First-principles data

ferroelectric o-phase (Pca21) ZrO$_{2}$ (001) layer between two grounded Ti-terminated TiN (111) contacts, 8 cation planes thick, rock-salt TiN strained to fit the film, abrupt single-domain model, polarization counted from cubic fluorite, with 1 O added for each outermost cation at its top interface, polarized toward the top interface by RPBE on r2SCAN+rVV10 geometries (remark: not checked against measurements; includes any change in the interface's reconstruction) → energy relative to the stoichiometric interface (O$_{2}$ reference at 0 K, uncorrected) -4.61 eV per O added
short-circuited RuAl(110)/Hf$_{0.5}$Zr$_{0.5}$O$_{2}$(001)/RuAl(110) capacitor with a ferroelectric Pca2_1 film, 8 cation planes thick, ordered alloy, CsCl-type RuAl strained to the film, abrupt single-domain model, polarization referenced to cubic fluorite, 1/2 O added per outermost cation at the top interface, P pointing away from the top interface by LDA on r2SCAN+rVV10 geometries (remark: not checked against measurements; includes any change in the interface's reconstruction) → energy relative to the stoichiometric interface (O$_{2}$ reference at 0 K, uncorrected) -3.79 eV per O added
ferroelectric o-phase (Pca21) Hf$_{0.5}$Zr$_{0.5}$O$_{2}$ (001) layer between two grounded N-terminated TiN (111) contacts, 8 cation planes thick, ordered alloy, rock-salt TiN strained to fit the film, abrupt single-domain model, polarization counted from cubic fluorite, with 1 O added for each outermost cation at its top interface, polarized away from the top interface by PBEsol with a finer k-mesh on r2SCAN+rVV10 geometries (remark: not checked against measurements; an electrode reconstructed; an electrode reconstructed in the reference capacitor; includes any change in the interface's reconstruction) → energy relative to the stoichiometric interface (O$_{2}$ reference at 0 K, uncorrected) -2.47 eV per O added
a shorted capacitor of polar (Pca21) HfO2 (001) between Mo(110) electrodes, 8 cation planes thick, bcc Mo strained to fit the film, abrupt single-domain model, polarization counted from cubic fluorite, with 1/2 O added for each outermost cation at its top interface, polarized toward the top interface by RPBE on r2SCAN+rVV10 geometries (remark: not checked against measurements; includes any change in the interface's reconstruction) → energy relative to the stoichiometric interface (O$_{2}$ reference at 0 K, uncorrected) -3.55 eV per O added
FE Hf$_{0.5}$Zr$_{0.5}$O$_{2}$(001) (Pca2_1) between Si-terminated CoSi$_{2}$(001) plates with no voltage across them, 8 cation planes thick, ordered alloy, fluorite-type CoSi2 strained to fit the film, abrupt single-domain model, polarization counted from cubic fluorite, with 1 O added for each outermost cation at its top interface, polarized away from the top interface by RPBE on r2SCAN+rVV10 geometries (remark: not checked against measurements; the electrode is strained by up to 5.1%; includes any change in the interface's reconstruction) → energy relative to the stoichiometric interface (O$_{2}$ reference at 0 K, uncorrected) -3.58 eV per O added
a shorted capacitor of polar (Pca21) Hf0.5Zr0.5O2 (111) between Rh(111) electrodes, 6 cation planes thick, ordered alloy, fcc Rh strained to fit the film, abrupt single-domain model, polarization counted from cubic fluorite, with 1 O added for each outermost cation at its top interface, polarized away from the top interface by PBEsol on r2SCAN+rVV10 geometries (remark: not checked against measurements; includes any change in the interface's reconstruction) → energy relative to the stoichiometric interface (O$_{2}$ reference at 0 K, uncorrected) -1.44 eV per O added